BN (space group P63mc), wurtzite structure, in shear on (0001) along [1-100], other stresses relaxed by r²SCAN (remark: this method missed its lab check; in r2SCAN an instability sets in before the peak) -> theoretical shear strength at the first true-stress peak 74.2 GPa, normalized ideal shear strength τ_max/G 0.212
CuI (space group #216), in shear on (111) along [-1-12], other stresses relaxed by PBEsol (remark: the same calculation in r2SCAN missed its lab check) -> theoretical shear strength at the first true-stress peak 4.66 GPa
HfSi₂ (space group #63), C49 structure, axes c < a < b, in shear on (010) along [100], other stresses relaxed by r²SCAN (remark: this method missed its lab check) -> theoretical shear strength at the first true-stress peak 15.8 GPa, normalized ideal shear strength τ_max/G 0.133
PtAl₂ (space group #225), fluorite-type structure, in shear on (111) along [1-10], other stresses relaxed by RPBE (remark: the same calculation in r2SCAN missed its lab check; in r2SCAN an instability sets in before the peak) -> theoretical shear strength at the first true-stress peak 2.74 GPa
AlAs (space group #216), in shear on (001) along [100], other stresses relaxed by r²SCAN (remark: this method missed its lab check) -> theoretical shear strength at the first true-stress peak 14.7 GPa, normalized ideal shear strength τ_max/G 0.252
WSe₂ (space group #194), 2H polytype, in shear on (10-10) along [-12-10], other stresses relaxed by r2SCAN+rVV10 (remark: this method missed its lab check) -> theoretical shear strength at the first true-stress peak 10.3 GPa, normalized ideal shear strength τ_max/G 0.128
NiAl (space group #221), under a constant hydrostatic pressure of 4 GPa, in shear on (110) along [001], other stresses relaxed, stress and strain counted from the hydrostatic state by PBEsol (remark: not checked against measurements; in r2SCAN an instability sets in before the peak) -> theoretical shear strength at the first true-stress peak 18.5 GPa, shear strain (engineering) at peak stress 24.5 %
Ge (space group #227), ordered alloy with C substituting for 1 of 16 Ge atoms, neutral Ge15C cell of symmetry F-43m, in shear on (111) along [11-2], other stresses relaxed by RPBE (remark: not checked against measurements; earlier instabilities weren't tested) -> theoretical shear strength at the first true-stress peak 4.65 GPa, shear strain (engineering) at peak stress 24.5 %, ideal shear strength change (τ_alloy − τ_host)/τ_host -6.0 %
Co (space group Fm-3m), in shear on (111) along [11-2], other stresses relaxed by r²SCAN (remark: the same calculation in PBEsol missed its lab check; in PBEsol an instability sets in before the peak) -> theoretical shear strength at the first true-stress peak 4.69 GPa
SnO₂ (space group #136), rutile-type structure, in shear on (010) along [001], other stresses relaxed by PBEsol (remark: the same calculation in r2SCAN missed its lab check; another distortion may set in much earlier) -> theoretical shear strength at the first true-stress peak 20.9 GPa
InP (space group #186), wurtzite structure, in shear on (10-10) along [-12-10], other stresses relaxed by HSE06 on r2SCAN geometries (remark: the same calculation in r2SCAN missed its lab check) -> ideal shear strength τ_max (estimated at the strain where the r2SCAN stress peaks) 6.31 GPa
Ru (space group #194), in shear on (11-20) along [0001], other stresses relaxed by r²SCAN (remark: this method missed its lab check; in r2SCAN an instability sets in before the peak) -> theoretical shear strength at the first true-stress peak 21.4 GPa, normalized ideal shear strength τ_max/G 0.108
TaN (space group P-62m), ε-phase structure, in shear on (01-10) along [2-1-10], other stresses relaxed by RPBE (remark: the same calculation in r2SCAN missed its lab check) -> theoretical shear strength at the first true-stress peak 31.5 GPa